DFT results

According to DFT (LDA), the (100) surface of BaRhGe3 (space group I4mm) (9.0 Å thin film) has a density of states within about 0.2 eV of the Fermi level of 0.641 states/eV per atom.
At the DFT-PBEsol level, the (010) surface of PdCu4 (space group C2/m) (7.3 Å thin film) shows a density of states within about 0.2 eV of the Fermi level of 0.341 states/eV per atom.
According to DFT (r2SCAN), a (10-11)-cut slab of MgPd6Ga8 (film thickness ~12 Å, plane indexed on the ordered lattice, In replacing the outermost Ga atoms) has a density of states within about 0.2 eV of the Fermi level of 0.284 states/eV per atom.
According to DFT (r2SCAN), MoPt3 (space group I4/mmm) has a density of states within about 0.2 eV of the Fermi level of 0.725 states/eV per atom and a mean Fermi velocity of 4.528 10⁵ m/s.
At the DFT (r2SCAN) level, the (110) surface of Co2ZnSi (space group P4/mmm) (3.8 Å thin film) shows a density of states within about 0.2 eV of the Fermi level of 1.180 states/eV per atom.
At the BEEF-vdW level, the (101) surface of Mn2FeB2 (space group P4/mbm) (6.4 Å thin film) shows a density of states within about 0.2 eV of the Fermi level of 0.767 states/eV per atom, a spin polarisation near the Fermi level of 21.82 % and a largest spin moment on one atom of 3.172 μB.
At the hybrid DFT (HSE06) level, a (110) film of ZrPd2In (about 7 Å thick, with Al for the outermost In) (remark: doubtful) shows a density of states within about 0.2 eV of the Fermi level of 0.421 states/eV per atom.
At the r2SCAN+SOC level, the (11-20) surface of Hf4GaSnN2 (space group P-6m2) (8.0 Å thin film) shows a density of states within about 0.2 eV of the Fermi level of 0.393 states/eV per atom.